crystal; symmetry; case; experiment; method; result
ZrHfCN; P4/mmm; on the lattice of TiHfCN; -; AM05; "N(E) within ~0.2 eV of EF 0.216 states/eV per atom; mean carrier speed at the Fermi energy 8.918 10⁵ m/s"
w-aluminum nitride; -; -2.25% uniaxial strain along [11-20]; unstrained AlN (wurtzite, P63mc): band gap 6.2 eV (298 K); hybrid DFT (HSE06); computed band-gap energy 5.7 eV
rock-salt SnP; Fm-3m; -; -; DFT (PBEsol); computed band-gap energy 0.0 eV
rock-salt niobium carbide; -; +1.2% uniaxial strain along [110]; -; PET-OMAD-S (machine-learned potential); wavenumber of the lowest-lying optical phonon at the Brillouin zone centre (negative if imaginary) 511.1 cm^-1